Calculated properties

We ran ωB97X-D3(BJ) on the reactant complex of the gas-phase ligand exchange Ti(CH3)2Cp2 + AlH3 → TiH(CH3)Cp2 + AlH2(CH3) (singlet) and found that its Ti-C distance (bond that the reaction breaks) is 2.17 Å, its Ti-C Mayer bond order (bond that the reaction breaks) is 0.91, its Al-H distance (bond that the reaction breaks) is 1.60 Å, its Al-H Mayer bond order (bond that the reaction breaks) is 0.94, its Ti-H distance (bond that the reaction forms) is 4.79 Å and its Ti-H Mayer bond order (bond that the reaction forms) is 0.00. We ran ωB97X-D3(BJ) on gaseous TiEt⁻ (triplet, anion of: ethyltitanium) and found that its Ti-C distance (center to ligand) is 2.203 Å. When gaseous TiEt4 is calculated with PBE0-D3(BJ), the Ti-C distance (centre to ligand) is 2.074 Å, the intrinsic atomic orbital charge on the central Ti is 1.41 e and the Bader charge on the central Ti is 1.92 e. When gaseous Ti(CF3)(NMe2)3 is calculated with PBE0-D3(BJ), the Ti-C distance (centre to ligand) is 2.190 Å, the Ti-N distance (centre to ligand) is 1.874 Å, the intrinsic atomic orbital charge on the central Ti is 1.25 e and the Bader charge on the central Ti is 2.05 e. We ran ωB97X-D3(BJ) on the gas-phase ligand exchange Ti(CH3)2Cp2 + AlH3 → TiH(CH3)Cp2 + AlH2(CH3) and found that its Ti-C distance (reacting bond in the first reactant) is 2.14 Å, its Ti-C Mayer bond order (reacting bond in the first reactant) is 1.11, its Hirshfeld charge on the Ti in the first reactant is 0.34 e, its Al-H distance (reacting bond in the second reactant) is 1.59 Å, its Al-H Mayer bond order (reacting bond in the second reactant) is 0.95 and its Hirshfeld charge on the Al in the second reactant is 0.49 e. When gaseous TiCpCl⁻ (quartet, anion of: chloro(cyclopentadienyl)titanium) is calculated with ωB97X-D3(BJ) (remark: a ground state's spin is unsure), the Ti-C distance (center to ligand) is 2.352 Å, the Ti-Cl distance is 2.378 Å and the Cl-Ti-Cp angle is 179 degrees. When gaseous TiEt2 is calculated with PBE0-D3(BJ), the Ti-C distance (centre to ligand) is 2.089 Å, the intrinsic atomic orbital charge on the central Ti is 0.81 e and the Bader charge on the central Ti is 1.18 e.